Computed values

Compound  Symmetry  System  Method  Remark  Result
Zn3Ni2Pd2 (10-11)  #166  7.0 Å film  HSE06 hybrid DFT  -  density of states within about 0.2 eV of the Fermi level 0.342 states/eV per atom
InAg2Au  #123  substitutional Pb impurity at the In site, 1 in 8  HSE06 hybrid DFT  -  density of states within about 0.4 eV of the Fermi level 0.276 states/eV per atom
CuNi2Hf  #139  -  DFT (PBEsol)  -  elastic constant C13 145.3 GPa; elastic constant C33 267.5 GPa; elastic constant C44 94.65 GPa; Poisson's ratio (Hill average) 0.319; longitudinal speed of sound in a polycrystal 4.973 km/s; transverse speed of sound in a polycrystal 2.566 km/s
PbBrI  R-3m  neutral Pb interstitial, 24-atom cell, from the pure elements  vdW-DF-C09  doubtful: it includes the strain energy of another functional's geometry  defect formation energy 1.57 eV
Sr2H2BrI  #99  substitutional Te impurity at the Br site, 1 in 4  r2SCAN+D3(BJ)  -  net spin moment of the cell 1 μB; largest spin moment on one atom 0.575 μB
elpasolite-type FeLiK2F6  -  neutral Fe-site vacancy, 40-atom cell, from the pure elements  HSE06 hybrid DFT  doubtful: it includes the strain energy of another functional's geometry  defect formation energy 14.66 eV
PdPtCoV  #119  -  vdW-DF-cx  doubtful  density of states within about 0.2 eV of the Fermi level 0.993 states/eV per atom; mean Fermi velocity 2.558 10⁵ m/s; spin polarisation near the Fermi level -42.98 %; largest spin moment on one atom 0.957 μB
Sn2NbS4Se2  #12  neutral S-site vacancy (next to 3 Sn), 27-atom cell  TASK  -  density of states within about 0.4 eV of the Fermi level 0.220 states/eV per atom
La4Sr3BaN4Se4  #1  -  r2SCAN meta-GGA  -  hole mass (harmonic mean over directions) 1.776 m_e; energy of mixing from BaLaNSe and SrLaNSe in the Pca21 structure 10.38 meV/atom
ZnCaSi  #194  neutral Zn on the Ca site, 24-atom cell, from the pure elements  HSE06 hybrid DFT  doubtful: it includes the strain energy of another functional's geometry  defect formation energy 2.72 eV
Na6S2O9  #139  neutral S-site vacancy, 34-atom cell  PBEsol+SOC  -  net spin moment of the cell 6 μB; largest spin moment on one atom 1.216 μB; largest orbital moment on one atom, in size 0.002 μB
Ti5ZrGe3  #38  -  SevenNet-l3i5 (machine-learned potential)  -  shear modulus (Hill average) 37.89 GPa; Young's modulus (Hill average) 103.0 GPa; highest zone-centre vibration of the computed cell 290.2 cm⁻¹; energy of mixing from Zr2Ge and Ti2Ge in the P-62m structure 52.61 meV/atom; Poisson's ratio (Hill average) 0.359; longitudinal speed of sound in a polycrystal 5.414 km/s
Cd5Zn3S7Se  P3m1  Cl substituting for S (site 5 of 7), 1 in 21  r2SCAN+rVV10  -  calculated gap between filled and empty levels 0.000 eV
InZn2PN4  #31  substitutional Hg impurity at the Zn site, 1 in 8  HSE06 hybrid DFT  -  lattice constant a 6.394 Å; lattice constant b 5.593 Å; lattice constant c 5.271 Å; mean distance from the doped site to its 4 nearest neighbours 2.230 Å; change in volume per atom 2.299 %
Sr3STeSe  #10  -  PBEsol+D3(BJ)  -  hole mass (harmonic mean over directions) 0.373 m_e
BiSnAuPd (11-20)  #156  4.3 Å film  DFT (PBEsol)  -  density of states within about 0.2 eV of the Fermi level 0.532 states/eV per atom
ReTa2S5Se  #8  freestanding sheet, 1 layer  r2SCAN+D3(BJ)  -  cleavage energy 0.47 J/m²
InPd2RhSc4  #166  substitutional Au impurity at the Pd site, 1 in 8  MACE-MPA-0 (machine-learned potential)  -  substitution energy 0.27 eV
Bi2MgTe4  -  freestanding sheet  HISS  -  calculated widest gap near the Fermi level 1.765 eV; calculated gap between filled and empty levels 1.765 eV
BaMgAsH  P3m1  -  DFT (PBEsol)  -  energy of formation -0.85 eV per atom
IrNaRbF6  #149  -  PBE0  -  calculated gap between filled and empty levels 2.949 eV; largest spin moment on one atom 0.642 μB
GaAl3Ge4O14  #1  -  TPSS  doubtful: it includes the strain energy of another functional's geometry  energy of mixing from Al2Ge2O7 and Ga2Ge2O7 in the C2/c structure 1.312 meV/atom
PtRh2Ir (11-20)  #166  5.4 Å film  DFT (PBEsol)  -  work function 5.05 eV
SnSCNF  #62  neutral Sn-site vacancy, 40-atom cell, from the pure elements  rVV10  -  defect formation energy 4.00 eV
Cu2SiSSe2 (100)  #36  5.7 Å film  r2SCAN meta-GGA  -  ionization potential 5.17 eV
delta′-NbN  -  substitutional Y impurity at the Nb site, 1 in 18  r2SCAN meta-GGA  -  density of states within about 0.4 eV of the Fermi level 0.260 states/eV per atom
GaInZn2Sr  #107  -  DFT-LDA  -  density of states within about 0.2 eV of the Fermi level 0.341 states/eV per atom
NiGeO3 (0001)  #148  18.2 Å film  N12  -  net moment 0.40 μB per atom
Bi3PtBa  #1  substitutional Cs impurity at the Ba site, 1 in 6  DFT (PBEsol)  -  density of states within about 0.4 eV of the Fermi level 0.492 states/eV per atom
In2Ti6N  #123  substitutional Sn impurity at the In site, 1 in 8  DFT (PBEsol)  -  density of states within about 0.4 eV of the Fermi level 1.161 states/eV per atom
SnPb3Te4  #65  neutral Te-site vacancy (next to 5 Pb and 1 Sn), 32-atom cell, from the pure elements  r2SCAN+rVV10  -  defect formation energy 2.43 eV
ZrTa2WC4  I-4m2  -  HSE06 hybrid DFT  -  calculated band gap 0.00 eV